DFT results

## In6Ga2NAs7 (space group No. 1)
DFT (PBEsol) results
mixing energy relative to Ga8NAs7 and In8NAs7 in the R3 structure: 22.96 meV/atom

## In3Ga5NAs7 (space group P1)
DFT (PBEsol) results
mixing energy relative to Ga8NAs7 and In8NAs7 in the R3 structure: 35.58 meV/atom